DFT-r2SCAN predicts that a neutral P-on-S antisite in Cs2Al2P2S (C2/m) (35-atom cell, from the pure elements) has an E_f of 2.7 eV.

r²SCAN+D3(BJ)+SOC gives neutral In on the Ga site (In_Ga) (6-fold site) in Sc3In3Ga2N8 (Cm, No. 8) (48-atom supercell, elemental reference states) (remark: doubtful: it includes the strain energy of another functional's geometry) an E_f of 0.2 eV.

DFT-PBEsol gives neutral Mg on the Al site (Mg_Al) in MgLuAlO4 (R3m, No. 160) (28-atom supercell, elemental reference states) an E_f of 2.8 eV.

PET-OMAD-S (machine-learned potential) predicts that a neutral Pd vacancy (V_Pd) (site 3 of 3) in La2ScPd4Si3 (P-4m2, No. 115) (30-atom supercell, elemental reference states) has an E_f of 1.9 eV.

DFT (LDA) gives a neutral Sb vacancy (V_Sb) (site 8 of 8) in ordered In0.375Ga0.625Sb (P3m1, No. 156) (48-atom supercell, elemental reference states) (remark: doubtful: it includes the strain energy of another functional's geometry) an E_f of 2.2 eV.

SevenNet-0+D3(BJ) (machine-learned potential) predicts that a neutral Al-on-Ga antisite in InGa2AlSb4 (Amm2) (32-atom cell, from the pure elements) has an E_f of 0.0 eV.

DFT-HSE06 predicts that a neutral S vacancy (V_S) (site 4 of 4) in Mg2Zn3S4Se (Cm, No. 8) (30-atom supercell, elemental reference states) has an E_f of 4.2 eV.

DFT-PBEsol gives a neutral Au-on-Sn antisite in AgAuSn (F-43m) (24-atom cell, from the pure elements) an E_f of 1.1 eV.

DFT-PBEsol predicts that a neutral Zr vacancy (V_Zr) in ZrTiPd (P4/mmm, No. 123) (54-atom supercell, elemental reference states) has an E_f of 3.2 eV.

DFT-HSE06 predicts that a neutral O vacancy (V_O) in Ca2BiTaO6 (R-3, No. 148) (30-atom supercell, elemental reference states) (remark: doubtful: the cells may differ in a second way, such as a distortion that only some of them made, so their differences needn't come from the stated change) has an E_f of 4.2 eV.

DFT-r2SCAN gives neutral Nb on the Cr site (Nb_Cr) in Ba3NbCr2O9 (P-3m1, No. 164) (30-atom supercell, elemental reference states) an E_f of -4.3 eV.

vdW-DF-cx predicts that a neutral Fe vacancy (V_Fe) in BaFeCoP2 (I-4m2, No. 119) (25-atom supercell, elemental reference states) (remark: doubtful: it includes the strain energy of another functional's geometry) has an E_f of 1.7 eV.

rMS-RPBEl predicts that a neutral H interstitial in Hf3Rh2Al3 (P-62m) (24-atom cell, from the pure elements) (remark: doubtful: it includes the strain energy of another functional's geometry) has an E_f of 0.1 eV.

DFT (LDA) gives neutral H in an interstitial position (H_i) in Mg2Sc3Ag (P4/mmm, No. 123) (24-atom supercell, elemental reference states) (remark: doubtful: it includes the strain energy of another functional's geometry) an E_f of -0.7 eV.

DFT-PBEsol predicts that a neutral Ga-on-La antisite in La3CoGa3Ge2 (P31m) (27-atom cell, from the pure elements) has an E_f of 2.3 eV.

MS-B86bl predicts that a neutral W vacancy (8-fold site) in TaW2MoAs6 (Cm) (30-atom cell, from the pure elements) (remark: doubtful: it includes the strain energy of another functional's geometry) has an E_f of 2.1 eV.